Within LAK on r²SCAN geometries, a Ga atom (bonded to 4 O; 3.91 Å from the defect) at an O vacancy (charge +2; the missing O was bonded to 1 In and 2 Ga; nearest metals In at 2.1 Å, Ga at 2.2 Å, Ga at 2.4 Å, Ga at 3.0 Å and Ga at 3.7 Å) in amorphous In-Ga mixed oxide with a molar In-to-Ga ratio of 1:2 (remark: such values missed their lab check; a learned potential made the glass; includes a lasting rearrangement of the glass) is found to have a ⁷¹Ga quadrupole coupling C_Q (eQV_zz/h) of 19.0 MHz.
A Ga atom (bonded to 4 O; 3.90 Å from the defect) at interstitial H (charge +1; as a hydroxyl; nearest metals Ga at 2.3 Å, Ga at 2.8 Å, Ga at 2.9 Å, Zn at 2.9 Å and Ga at 3.1 Å) in amorphous Ga-Zn mixed oxide with a molar Ga-to-Zn ratio of 5:1 was studied in r2SCAN (remark: such values missed their lab check; a learned potential made the glass), where its ⁷¹Ga quadrupole coupling C_Q (eQV_zz/h) equals -19.5 MHz and its EFG asymmetry parameter η equals 0.57.